When a titanium-for-indium substitution in In$_{2}$Ga$_{2}$PAs$_{3}$ (space group Amm2, no. 38) (1 out of 8) is calculated with r²SCAN, the unit-cell edge length a is 4.074 angstrom, the cell length b is 8.207 angstrom, the length of lattice vector c is 11.80 angstrom, the average nearest-neighbor distance at the 4-coordinate dopant site is 2.512 angstrom and the volumetric strain based on volume per atom is -0.774 %.
When Hf3CP (space group Cmcm) is calculated with HSE, the electronic density of states near the Fermi level (within about 0.4 eV) is 0.295 states/eV per atom.
We ran rev-vdW-DF2 on the (10$\bar{1}$0) Ti$_{2}$Ru$_{3}$Ga surface (space group P$\bar{3}$m1, no. 164) (3.7-Å-thick slab) and found that its theoretical bandgap is 0.00 eV.
We ran HISS on a neutral vacant gold site in HfAuCu$_{4}$ (space group F$\bar{4}$3m, no. 216) (supercell of 24 atoms) and found that its electronic density of states near the Fermi level (within about 0.4 eV) is 0.348 states/eV per atom.
When ZrPd$_{2}$Sn (space group Fm$\bar{3}$m, no. 225) is calculated with mBEEF, the atomic volume is 17.6 A^3/atom.
When Mg$_{2}$Cr$_{2}$O$_{7}$ (space group C2/m, no. 12) is calculated with HSEsol, the average electron effective mass is 1.93 m₀.
We ran r²SCAN on Ta$_{2}$TiW$_{3}$Mo$_{10}$ (space group Pmmm, no. 47) and found that its enthalpy of formation is -0.11 eV per atom.
When a neutral native fluorine interstitial in LiSrCrF$_{6}$ (space group P312, no. 149) (supercell of 27 atoms) is calculated with RS-DDH, the theoretical gap between the highest occupied and lowest unoccupied levels is 5.622 eV, the total magnetization of the cell is 8 μB and the maximum local spin moment is 2.864 μB.